First-principles data

LaLuO3 (P3m1) was studied in PBE, where its hole mass (harmonic mean over directions) equals 1.175 m_e.